Calculated properties

The ligand transfer F* + CH3COCl → Cl* + CH3COF, which hands Cl to a top Zr atom (originally bonded to 6 F) on β-ZrF4(100) (1.54 nm² cell) was studied in transition-state theory on HSE06-D3(BJ)//r²SCAN+rVV10 (remark: r2SCAN+rVV10 missed its lab check on barriers; a higher saddle may lie on the way; a lower path may exist; the products lie above the transition state), where its log10 of the reaction rate per free site (s⁻¹) from the gas at 1 Torr and 250 °C equals 1.9, its log10 of the reaction rate per free site (s⁻¹) from the gas at 1 Torr and 350 °C equals 1.7, its log10 k_ads→TS (s⁻¹) at 150 °C, adsorbed state as reactant equals 1.8, its log10 k_ads→TS (s⁻¹) at 250 °C, adsorbed state as reactant equals 4.0 and its log10 k_ads→TS (s⁻¹) at 350 °C, adsorbed state as reactant equals 5.4.
Within r2SCAN meta-GGA, an O atom (bonded to 2 Ga and 1 Zn; 3.58 Å from the defect) at interstitial H (charge -1; as a hydroxyl; nearest metals Zn at 2.4 Å, Zn at 2.5 Å, Zn at 2.6 Å, Zn at 2.6 Å and Ga at 3.2 Å) in amorphous Ga-Zn oxide (Ga:Zn = 1:2) (remark: not checked against measurements; a learned potential made the glass; metals trap two of the electrons, and in HSE06 such forms are almost never as stable as charge +1; includes a lasting rearrangement of the glass; without the cell's charged background, about 0.2 eV higher per unit of positive charge; with the core hole its sign may differ) is found to have a ΔEB(O 1s, initial state) with respect to the pristine-film O average of 0.07 eV and an initial-state contribution to the O 1s binding energy shift, referenced to the same atom with no defect present of 0.09 eV.
CoH(PF3)4* dissociation to CoH(PF3)3* and PF3* on Si-precovered, Si-terminated CoSi2(111) (16.1 added atoms/nm²) (simulation cell of 1.49 nm² in the surface plane) was studied in rev-vdW-DF2 (remark: this method missed its lab check on clean surfaces' barriers; the barrier may be too high, as the path starts above the reactants' lowest state; the saddle is mainly another motion than the bond's breaking), where its intrinsic activation energy of the surface step, from the adsorbed reactant equals 0.95 eV, its apparent activation barrier, referenced to the gas-phase reactant equals 0.42 eV and its transition-state destabilization relative to the clean surface, both energies referenced to the gas (positive = less stable) equals -0.66 eV.
Within DD-RSH-CAM, Ba on In's site in InAl3P4 in P-43m (an ordered alloy) (remark: this method missed its lab check on levels) is found to have an E_ZPL (electron capture, initial charge 0) of 1.43 eV, a relaxation energy for electron capture in charge state 0 of 0.21 eV, a mean phonon energy Eph for capture of an electron by the 0 charge state of 34 meV, a classical electron capture barrier ΔEb (initial charge 0) of 1.74 eV, a luminescence peak if a centre of charge 0 captures an electron radiatively of 1.22 eV and a luminescence band width at room temperature for capture of an electron by the defect with charge 0 of 0.26 eV.